Simulation summary

HCHO(a) → CH2(a) + O(a) on CoAl(110)-Al/Co
functional: r²SCAN+rVV10//rev-vdW-DF2
remark: the same calculation in rev-vdW-DF2 missed its lab check; the slab's lower magnetic state isn't used
activation energy from the adsorbed reactant: 0.64 eV
E_a,app (from the gas-phase reactant): -1.46 eV

reaction TiCpCl3* → Ti(cyclo[CCHCHCHCH])Cl3* + H* on Si-terminated C49-TiSi2(021) (axes a < c < b)
functional: RPBE//rev-vdW-DF2
remark: further bonds break past the saddle; the reactant is unbound in this method, so this means little
activation energy from the adsorbed reactant: 1.05 eV

reaction Al(Me-amd)I2* → Al(Me-amd)I* + I* on Al-terminated θ-CuAl2(001), Me-amd: N,N'-dimethylacetamidinate
functional: RPBE//rev-vdW-DF2
activation energy from the adsorbed reactant: 0.04 eV
E_a,app (from the gas-phase reactant): -0.02 eV

the reaction CH3O* → CH3* + O* on Al/Rh-terminated RhAl(110)
functional: RPBE//rev-vdW-DF2
activation energy from the adsorbed reactant: 1.42 eV